Computed values

## spinel ZnGa2O4 (Fd-3m)
PBEsol results
highest phonon frequency as q → 0 including the nonanalytic term: 683 cm-1

## zincblende AlAs
HSE06 results
highest phonon frequency as q → 0 including the nonanalytic term: 402 cm-1
zone-center LO phonon frequency: 402 cm-1
measured: zone-centre LO phonon = 404.1 cm⁻¹ (Raman)